Simulation summary

crystal; symmetry; system; functional; remark; bulk modulus [GPa]
Mn4FePtNi4; P4mm; -; DFT-PBEsol; -; 173
Mg3SrSiN4; Cm; -; PET-OMat-S (machine-learned potential); -; 109
NiPt2Co3; P3m1; -; SevenNet-l3i5 (machine-learned potential); -; 233
Ni4Fe3Si; I4/mmm; -; DFT-PBEsol; -; 209
ordered ZrRhSb0.75As0.25; P-43m; -; DFT-PBEsol; -; 154
Au5Mo; Cmmm; with the lattice vectors of MoRh5; DFT-PBEsol; -; 493
MgLaYAl; P-43m; -; DFT-PBEsol; -; 48
Pd4W; R-3m; -; EAM (force field); -; 166
GaFeMo; I4mm; -; DFT-HSE06; doubtful; 232
Ni2AgCuSn4; P-3m1; -; DFT-HSE06; -; 94
In8CuCoNi2; P422; -; DFT-r2SCAN; -; 80
GaSc3O; Pm-3m; -; MACE-MPA-0 (machine-learned potential); -; 105
CuCoY4S2; Amm2; -; SevenNet-0 (machine-learned potential); -; 80
Ti2La2O7; C2/m; -; MACE-MPA-0 (machine-learned potential); -; 96
SnKS2; R-3m; -; DFT (LDA); -; 44
MgCd3Zn2Se6; P3m1; -; PET-OMAD-S+D3(BJ) (machine-learned potential); -; 57